Within DFT-r2SCAN, Ta3Pd2 [I4/mmm] (+2% biaxial strain in the (001) plane) is found to have a (001) out-of-plane strain of -2.188 %.
trigonal RbMgAsBr6 [P312, #149] was studied in DFT (LDA), where its effective mass of electrons equals 1.17 m0.
Within DFT-PBEsol, LaAgAs [P63/mmc] is found to have a ΔE_f of -0.83 eV atom⁻¹.
hexagonal MgRh5 [P-62m, #189] (biaxially strained by +1% in the (0001) plane) was studied in HSE03, where its theoretical VBM–CBM gap equals 0.00 eV.